Calculated properties

Al8Ir2Zn (#12)
functional: DFT-r2SCAN
formation energy: -0.51 eV atom⁻¹

AuCuSe4Tl2 (#82)
functional: r2SCAN+rVV10
formation energy: -0.18 eV atom⁻¹

IrLa6Rh2Ru (#146)
functional: DFT-r2SCAN
formation energy: -0.58 eV atom⁻¹

Br2La2Pb (#166)
functional: r2SCAN+rVV10
formation energy: -1.60 eV atom⁻¹

CaCs2F12Pd3 (#166)
functional: DFT-r2SCAN
formation energy: -2.31 eV atom⁻¹

Ga2NNiTi3 (#227)
functional: DFT-r2SCAN
formation energy: -1.05 eV atom⁻¹

Au2GdKSb2 (#164)
functional: r2SCAN+rVV10
formation energy: -0.77 eV atom⁻¹

Ca2GaSr (#62)
functional: DFT-r2SCAN
formation energy: -0.28 eV atom⁻¹

AlAu3Ba2 (#25)
functional: DFT-r2SCAN
formation energy: -0.72 eV atom⁻¹

AgCaMgPd (#216)
functional: DFT-r2SCAN
formation energy: -0.41 eV atom⁻¹

CsMnO8P2 (#12)
functional: r2SCAN+U
formation energy: -2.16 eV atom⁻¹

C8H24F6N2Tc (#148)
functional: r2SCAN+rVV10
formation energy: -0.64 eV atom⁻¹

BBiO4Sr (#12)
functional: DFT-r2SCAN
formation energy: -2.36 eV atom⁻¹

Ba2NpO6Sc (#225)
functional: DFT-r2SCAN
formation energy: -3.47 eV atom⁻¹

AuMn (#123)
functional: DFT-r2SCAN
formation energy: -0.34 eV atom⁻¹

Br8Ca3Mg (#166)
functional: r2SCAN+rVV10
formation energy: -2.14 eV atom⁻¹

RbPuTe2 (R-3m)
functional: r2SCAN+rVV10
formation energy: -1.46 eV atom⁻¹

GeNi2V (#11)
functional: DFT-r2SCAN
formation energy: -0.24 eV atom⁻¹

Ag2CsF8Hf (#12)
functional: DFT-r2SCAN
formation energy: -2.69 eV atom⁻¹

CuNiSc2 (#123)
functional: DFT-r2SCAN
formation energy: -0.37 eV atom⁻¹

Cu9Mg2Sr (#194)
functional: DFT-r2SCAN
formation energy: -0.08 eV atom⁻¹

Ba3CuPu2O9 (C2/m)
functional: DFT-r2SCAN
formation energy: -2.82 eV atom⁻¹

Ag2CLa8Ru (#2)
functional: DFT-r2SCAN
formation energy: -0.19 eV atom⁻¹

MgZn2F6 (P-31m)
functional: DFT-r2SCAN
formation energy: -2.97 eV atom⁻¹